Computed values

1. Y₆CoI₁₀ (space group P1̄), neutral Liᵢ center, supercell size: 34 atoms: r²SCAN total spin magnetic moment of the cell 1 μ_B, largest on-site spin moment 0.478 μ_B
2. Cs₃TeO₄F (space group P4̄3m), As_{O} center, 1 of 16 replaced: GGA-PBEsol total spin magnetic moment of the cell 1 μ_B, largest on-site spin moment 0.274 μ_B
3. Y₈CGe₃Te₄ (space group R3̄m), neutral Yᵢ center, supercell size: 32 atoms: SOGGA (remark: doubtful: the moment doesn't fit the electron count, so bands are partly filled on this k-mesh) total spin magnetic moment of the cell 0.707 μ_B, largest on-site spin moment 0.156 μ_B
4. Ca₂MnBr₆ (space group P3̄1m), neutral Caᵢ center, supercell size: 27 atoms: BEEF-vdW total spin magnetic moment of the cell 13 μ_B, largest on-site spin moment 4.386 μ_B
5. SrY₂O₄ (space group Cmcm), Na_{Sr} center, 16.7% Na doping: GGA-PBEsol total spin magnetic moment of the cell 0.976 μ_B, largest on-site spin moment 0.091 μ_B
6. K₂YSbS₄ (space group P2/m), neutral Sb_{S} center (next to 2 Sb and 1 Y), supercell size: 32 atoms: ωB97X total spin magnetic moment of the cell 1 μ_B, largest on-site spin moment 0.185 μ_B
7. ordered HfS₁.₂₅Se₀.₇₅ (space group P3m1), Nb_{Hf} center (site 2 of 4), 1 of 12 replaced: rVV10 (remark: doubtful: the moment doesn't fit the electron count, so bands are partly filled on this k-mesh) total spin magnetic moment of the cell 0.625 μ_B, largest on-site spin moment 0.352 μ_B
8. InGaSSe (space group C2/m), As_{S} center, 1 of 6 replaced: r2SCAN+D3(BJ) (remark: doubtful) total spin magnetic moment of the cell 0.334 μ_B, largest on-site spin moment 0.116 μ_B
9. tetragonal perovskite PbTiO₃, vanadium-on-Ti substitution, 1 of 8 replaced: GAM (remark: doubtful: it relaxed to a cell whose proportions differ from the given one's by over 8%) total spin magnetic moment of the cell 1 μ_B, largest on-site spin moment 1.035 μ_B
10. Ca₄Al₆O₁₃ (space group I4̄3m), Ag_{Ca} center, 1 of 8 replaced: r²SCAN total spin magnetic moment of the cell 0.999 μ_B, largest on-site spin moment 0.387 μ_B
11. FrAuCl₃ (space group I4/mmm), Ni_{Au} center (4-fold site), 1 of 8 replaced: r²SCAN total spin magnetic moment of the cell 1 μ_B, largest on-site spin moment 1.079 μ_B
12. alpha-cristobalite SiO2 (space group P41212), Ir substituting for Si, 1 in 8: AM05 total spin magnetic moment of the cell 3 μ_B, largest on-site spin moment 1.749 μ_B